Computed values

CH2C adsorbed on Al/Rh-terminated RhAl(110) precovered with 15.8 Al per nm² (1.01 nm² cell) was studied in RPBE//rev-vdW-DF2 (remark: the same calculation in rev-vdW-DF2 missed its lab check on clean surfaces; the surface itself rearranges), where its formation energy (against CH4(g) and H2(g)) equals 2.89 eV and its change in adsorption energy from the clean surface (positive if weaker) equals -0.47 eV.
Within DFT (r2SCAN), interstitial H near the a-HfO2/a-In2O3 interface (host a-In2O3, depth from interface 1: 0.9 Å, bonded neighbors: 1 O at q = +1, 2 In at q = -1, Fermi level: VBM of a-In2O3, reservoir: H2 molecules) (remark: one site in one model; its depth differs with its charge; not checked against measurements) is found to have a formation energy (charge -1) of 3.10 eV.
nitrogen vacancy near the Si2N2O/Si(001) interface (a-Si2N2O, 0.4 Å from interface 1, 3-Si-bonded site, EF at Si VBM, chemical potential from the N2 molecule) was studied in hybrid DFT (HSE06) (remark: one site in one model; not checked against measurements), where its formation energy (charge +1) equals 1.08 eV, its formation energy (charge 0) equals 2.80 eV and its formation energy (charge -1) equals 3.79 eV.
C2H5 adsorbed on F-precovered Mo(110) with 10.7 F atoms per nm² (slab area 1.12 × 10⁻¹⁴ cm² per cell) was studied in rev-vdW-DF2 (remark: this method missed its lab check on clean surfaces; the layer rearranges into a higher form than its reference, and a lower one may exist; the layer has a lower arrangement that the search missed), where its formation energy (against CH4(g) and H2(g)) equals 0.81 eV and its change in adsorption energy from the clean surface (positive if weaker) equals 0.41 eV.
one excess H₂O, molecular or hydrolysed into two hydroxyls, in a-InZnO (In:Zn = 2:1) (at a site beside a void where it rests at charge 0 as two hydroxyls, with O bonded to In at 2.26 Å, In at 2.27 Å, In at 2.31 Å, and O bonded to Zn at 1.99 Å, In at 2.18 Å, Zn at 2.25 Å, Fermi level at the conduction band minimum, against water vapour) was studied in HSE06 (relaxed in HSE06) (remark: a learned potential made the glass; not checked against measurements, and a related check on crystals missed; without dispersion; one site in one model; the glass itself moved as HSE06 relaxed it), where its formation energy (charge 0) equals -1.53 eV.
Within RPBE//rev-vdW-DF2, incoming O atom adsorbed on Rh(211) with 5.6 O per nm² already on the surface (slab area 1.78 × 10⁻¹⁴ cm² per cell) (remark: the same calculation in rev-vdW-DF2 missed its lab check on clean surfaces; the layer rearranges into a higher form than its reference, and a lower one may exist) is found to have a formation energy (against H2O(g) and H2(g)) of 1.25 eV.
Within r2SCAN+rVV10//rev-vdW-DF2, SiH3 adsorbed on the Si-terminated NiSi2(111) surface pre-covered by 15.6 Ni nm⁻² (slab area 1.15 × 10⁻¹⁴ cm² per cell) (remark: the same calculation in rev-vdW-DF2 missed its lab check on clean surfaces) is found to have a formation energy (against SiH4(g) and H2(g)) of -2.16 eV and a change in adsorption energy from the clean surface (positive if weaker) of -1.41 eV.
a near-interface oxygen interstitial in HfO2/SiO2/strained Si0.5Ge0.5(001) (lattice-matched in plane to Si) (0.8 Å into the amorphous SiO2 from interface 1, the upper (001) face of Si0.5Ge0.5 against SiO2, bonded to 2 Si at charge 0, bonded to 2 Si at charge -2, Fermi level at the VBM of Si0.5Ge0.5, against O2 molecules) was studied in DFT (r2SCAN) (remark: one site in one model; its rebonding leaves an atom further out short of a bond; not converged with the cell's size; not checked against measurements), where its formation energy (charge 0) equals -2.64 eV and its formation energy (charge -1) equals -2.26 eV.
Within HISS, a-In-Ga-Zn-O (In:Ga:Zn = 1:1:4) containing an F_i defect (site where it relaxes to a fluoride ion in the -1 charge state, d(F–Zn) = 2.12 Å, d(F–In) = 2.20, 2.45 Å, EF = EC, μ_F = ½E(F2)) (remark: a learned potential made the glass; not checked against measurements; one site in one model) is found to have a formation energy (charge -1) of -4.43 eV.
Ni(PF3)(ads) on Ni2Al3(10-11) with Al termination was studied in rev-vdW-DF2 (remark: this method missed its lab check), where its formation energy (against Ni(s), HF(g), PH3(g) and H2(g)) equals -3.11 eV.
Within hybrid DFT (HSE06), F interstitial close to the Si(001)/Si4O5N2 interface (interface 2, depth 0.6 Å (a-Si4O5N2), coordinated by 1 Si at charge +1 and by 1 Si at charge -1, EF = Si VBM, F2 reference molecules) (remark: one site in one model; includes a wider rearrangement of the stack; its rebonding leaves an atom further out short of a bond; not checked against measurements) is found to have a formation energy (charge 0) of -3.36 eV.
Within r2SCAN+rVV10//rev-vdW-DF2, CH3NCCH adsorbed on Al/Cu-terminated θ-CuAl2(101) (remark: the same calculation in rev-vdW-DF2 missed its lab check) is found to have a formation energy (against CH4(g), NH3(g) and H2(g)) of 4.06 eV.
interstitial oxygen near the interface of SiO2 with Si0.5Ge0.5(001) pseudomorphically strained to Si (3.7 Å into the amorphous SiO2 from interface 2, bonded to 1 O + 1 Si at charge 0, bonded to 2 Si at charge -2, Fermi level at the VBM of Si0.5Ge0.5, against O2 molecules) was studied in HISS (remark: one site in one model; its depth differs with its charge; not checked against measurements), where its formation energy (charge -1) equals 1.21 eV.
CH3CHOH adsorbed on (111)-oriented iridium after prior adsorption of 1.9 C₅H₅ groups per nm² (slab area 1.61 × 10⁻¹⁴ cm² per cell) was studied in rev-vdW-DF2 (remark: this method missed its lab check on clean surfaces; the layer has a lower arrangement that the search missed), where its formation energy (against CH4(g), H2O(g) and H2(g)) equals 1.29 eV.
Within r2SCAN+rVV10//rev-vdW-DF2, H adatom on F-precovered (5.7 per nm²), Si-terminated PtSi(011) (axes b < a < c) (slab area 1.58 × 10⁻¹⁴ cm² per cell) (remark: the same calculation in rev-vdW-DF2 missed its lab check on clean surfaces; the surface itself rearranges; the layer rearranges into a lower form than its reference; an adsorbed state may be short-lived) is found to have a formation energy (against H2(g)) of 0.01 eV and a change in adsorption energy from the clean surface (positive if weaker) of 0.83 eV.
NH2 adsorbed on Al-terminated NiAl(100) was studied in r2SCAN+rVV10//rev-vdW-DF2 (remark: the same calculation in rev-vdW-DF2 missed its lab check), where its formation energy (against NH3(g) and H2(g)) equals -1.90 eV.
Within DFT (r2SCAN), Ga on Hf's site near the interface of amorphous HfO2 on amorphous InGa3Zn2O8 (1.5 Å into the amorphous HfO2 from interface 2, at a site bonded to 6 O, Fermi level at the VBM of amorphous InGa3Zn2O8, against α-Ga and hcp Hf) (remark: one site in one model; not checked against measurements) is found to have a formation energy (charge +1) of 6.71 eV and a formation energy (charge -1) of 7.42 eV.
Within rev-vdW-DF2, Ir(C2H4) on the Al/Ir-terminated (110) surface of IrAl at an initial AlCl coverage of 5.9 nm⁻² (slab area 1.02 × 10⁻¹⁴ cm² per cell) (remark: this method missed its lab check on clean surfaces) is found to have a formation energy (against Ir(s), CH4(g) and H2(g)) of 0.46 eV and a change in adsorption energy from the clean surface (positive if weaker) of -1.83 eV.
CH3C(CH2)(CH3)N adsorbed on silicon-terminated Mo3Si(110) after deposition of 14.8 at./nm² of silicon (slab area 1.35 × 10⁻¹⁴ cm² per cell) was studied in rev-vdW-DF2 (remark: this method missed its lab check on clean surfaces; the surface itself rearranges; an adsorbed state may be short-lived; the layer has a lower arrangement that the search missed), where its formation energy (against CH4(g), NH3(g) and H2(g)) equals 2.09 eV and its change in adsorption energy from the clean surface (positive if weaker) equals -0.08 eV.
Within r2SCAN+rVV10//rev-vdW-DF2, MoH2(cyclo[CCHCHCHCH])Cp adsorbed on Mo/Si-terminated tetragonal MoSi2(110) (remark: the same calculation in rev-vdW-DF2 missed its lab check; an adsorbate's ring lies on the surface, and has nearly left its metal) is found to have a formation energy (against Mo(s), CH4(g) and H2(g)) of 9.78 eV.
Within r2SCAN+rVV10//rev-vdW-DF2, Ru(acac) adsorbed on Al-terminated RuAl(100) precovered with 7.4 Al per nm² (1.61 nm² cell, acac: acetylacetonate) (remark: the same calculation in rev-vdW-DF2 missed its lab check on clean surfaces; the surface itself rearranges) is found to have a formation energy (against Ru(s), CH4(g), H2O(g) and H2(g)) of 3.56 eV.
Al-on-Hf substitutional defect near the amorphous HfO2/amorphous SiO2 heterointerface (0.2 Å into the amorphous HfO2 from interface 2, at a site bonded to 7 O, Fermi level at the VBM of amorphous HfO2, against fcc Al and hcp Hf) was studied in hybrid DFT (HSE06) (remark: one site in one model; not converged with the cell's size; a hybrid's energy for a metal is a doubtful reference; not checked against measurements), where its formation energy (charge 0) equals 4.26 eV and its formation energy (charge -1) equals 5.07 eV.
Within DFT (r2SCAN), F on O's site in amorphous InGaZnO4 (cooled at 270 K/ps) (at an O site originally bonded to Ga at 1.88 Å, In at 2.18 Å, Ga at 2.22 Å, In at 2.30 Å, Fermi level at the conduction band minimum, against ½F2 and ½O2) (remark: a learned potential made the glass; not checked against measurements; one site in one model; may include the glass's own relaxation; includes a lasting rearrangement of the glass) is found to have a formation energy (charge -1) of 0.05 eV.
Within DFT (r2SCAN), V_O near the a-La2O3/a-HfO2 interface (2.3 Å into the a-La2O3 layer from interface 1, bonded to 4 La, EF at EV(a-La2O3), reference: O2 molecules) (remark: one site in one model; a lower electronic state wasn't relaxed; not converged with the cell's size; not checked against measurements) is found to have a formation energy (charge -2) of 13.33 eV.